First-principles data

crystal  case  functional  remark  binding energy E_b of the carbon 1s level with respect to the vacuum level of the surface without adsorbates (calibrated to one measured line) [eV]
bare a-InGaZnO4  C atom (bonded to 2 C and 2 Co) of intact adsorbed dicobalt hexacarbonyl tert-butylacetylene, surface coverage 0.86 nm⁻²  PBEsol ΔSCF on r2SCAN+rVV10 geometries  its lab check passed, but had no case like this; one small patch, and a learned potential made the glass  290.37